Task: estimate the r²SCAN result for hexagonal Nb₃AlB₅ [P6̄2m] (wavelength: 633, thickness: 10).
Answer: C* value in CIELAB colour space 15, planar-surface α_s 31 %, VLT of a 10 nm film 28 % and spectral bandwidth of optical hyperbolicity 0.00 eV

Q: What does a calculation of effective masses (r2SCAN on HSE06's structure, without spin-orbit coupling) give for cubic IrPS [P2₁3]?
A: The minimum eigenvalue of the hole effective-mass tensor is 0.62 m₀, the hole effective mass in the heaviest direction is 0.62 m₀, the splitting between the top two valence bands at the VBM is 0.13 eV, the minimum energy separation to the next conduction band for states near the CBM is 0.80 eV, the minimum splitting between the top two valence bands near the VBM is 0.00 eV and the energy of the lowest opposite-spin conduction state above the conduction band minimum is 0.00 eV.

Q: What does r2SCAN+rVV10 give for monoclinic Ca₄BiBr₅ [P2/m]?
A: The calculated minimum direct band gap is 1.43 eV.

Task: estimate the r²SCAN result for cubic ScZrH₆ [Pm3̄].
Answer: formation energy per atom -0.5 eV/atom

Q: What does r²SCAN give for tetragonal CsZnNbTe₄ [I4̄]?
A: The ε_inf is 6.25, the lowest optic-mode frequency ω_opt,min is 29 cm^-1, the highest Γ-point phonon frequency including LO–TO splitting is 275 cm^-1 and the vibrational frequency of Cs with all other atoms fixed is 39 cm^-1.

Q: What does GGA-PBEsol give for tetragonal CoPdAs [P4/nmm]?
A: The resistivity ρ at 300 K is 21 micro-ohm cm.

Q: What does r2SCAN+rVV10 give for tetragonal RbZr₂Pd₂As₃ [P4̄m2]?
A: The V/N is 24 Å3/atom.

Task: estimate the r2SCAN+rVV10 result for rhombohedral TlCrSe₂ [R3̄m].
Answer: V/N 23 Å3/atom

Q: What does the Bethe-Salpeter equation (on r2SCAN's bands, from HSE06's gap) give for monoclinic Tl₂MoO₄ [C2] (gap: HSE06)?
A: The first optically allowed excitonic transition energy (using the HSE06 bandgap) is 3.47 eV.

Task: estimate the r²SCAN result for tetragonal Rb₂VOF₅ [I4mm].
Answer: V/N 17 Å3/atom

Task: estimate the time-dependent LDA result for tetragonal Mo₂ReAlSi₅ [I4mm].
Answer: energy of the dominant peak in the electron energy-loss spectrum from time-dependent DFT 21.6 eV

Q: What does r²SCAN give for LaTi2O5F [Pnma]?
A: The ρ is 5.01 g/cm3, the formation energy with respect to competing phases is 13 meV per atom and the energy of cohesion is 6.77 eV/atom.

When BaHf0.5Ti0.5O3 (alloy, amorphous) is measured, the optical gap is 4.6 eV (film, spectroscopic ellipsometry).
Q: What does r²SCAN give for orthorhombic ordered BaHf₀.₅Ti₀.₅O₃ [Amm2]?
A: The calculated bandgap energy is 3.3 eV.

Q: What does r2SCAN+rVV10 give for orthorhombic Ag₂HgSeBr₂ [Cmc2₁]?
A: The formation energy per atom is -0.4 eV/atom.

Task: estimate the r²SCAN result for rhombohedral AgSn₃SbTe₅ [R3m].
Answer: formation energy per atom -0.2 eV/atom

Task: estimate the HSE06+D3 result for Hg2I3Cl [C2].
Answer: net spin moment 0.0 μB/atom

Q: What does r2SCAN+rVV10 give for orthorhombic Ca₂CuAlC₂ [Ibam]?
A: The calculated bandgap energy is 0.4 eV.

Task: estimate the r²SCAN result for half-Heusler LiInGe.
Answer: net spin moment 0.0 μB/atom

Task: estimate the Boltzmann equation in PET-MAD, on a structure that the potential relaxed and DFT didn't result for monoclinic LiCaCl₃ [C2/m] (temperature: 300).
Answer: ratio of coherences' conductivity κ_C to total lattice thermal conductivity at room temperature (Boltzmann equation, machine-learned force field) 15 %, proportion of heat-carrying phonon scattering due to 4-phonon interactions at room temperature (Peierls-Boltzmann equation, machine-learning force field) 23 % and phonon mean free path at which the normalized cumulative κ_L reaches 0.5 (BTE with an MLFF, T = 300 K) 6.0 nm

Task: estimate the r²SCAN result for tetragonal NaSrPt₂H₆ [P4/mmm].
Answer: phonon-limited resistivity at room temperature along the most conductive direction (r2SCAN) 8.90 micro-ohm cm, resistivity anisotropy ρ_max/ρ_min (r2SCAN) 1.44, phonon-limited resistivity at 77 K from the Ziman formula (r2SCAN) 0.36 micro-ohm cm, temperature coefficient of the phonon-limited resistivity at room temperature in r2SCAN 0.623 % per K, Drude relaxation time at room temperature (r2SCAN) 8.8 fs and r2SCAN plasma frequency 7.06 eV

Task: estimate the DD-r2SCANH with spin-orbit coupling result for trigonal In₃I₂Br [P3̄m1].
Answer: DD-r²SCANH direct–fundamental gap difference E_g,dir − E_g 0.04 eV

Task: estimate the GGA-PBE result for BaCd3In2 [P6/mmm].
Answer: V/N 29 Å3/atom

Q: What does r²SCAN give for cubic Y₃MgAg₄ [Im3̄m]?
A: The net spin moment is 0.0 μB/atom.

Task: estimate the r2SCAN+D3 result for monoclinic XeCl₂ [P2/c].
Answer: calculated bandgap energy 2.9 eV